Calculated properties

When YIn$_2$GaO$_6$ in R3, No. 146 is calculated with PBEsol, the atomic volume is 12.2 Å3/atom.